Simulation summary

H-covered InN(0001) surface, reaction SiH2(g) + H* → SiH3* (insertion in a surface bond) at a surface In atom, H on three top atoms in four, 1.30 nm² cell
functional: r2SCAN+rVV10
remark: not checked against measurements; a structure isn't fully relaxed
adsorption energy prior to reaction, negative for binding: -2.17 eV
ΔE_rxn from the separated reactants to the product, at the most favourable site found: -3.18 eV

substitutional C on the Si site with added F near the SiO₂/4H-SiC{0001} interface, 5.8 Å into the 4H-SiC from interface 1, the Si face, (0001), of 4H-SiC against SiO2
functional: r2SCAN
remark: one site in one model; a metastable level in HSE06; includes a wider rearrangement of the stack; the same calculation in HSE06 missed its lab check
ε(+3/+2) − E_VBM, 4H-SiC: 0.62 eV
ε(+2/+1) − E_VBM, 4H-SiC: 0.35 eV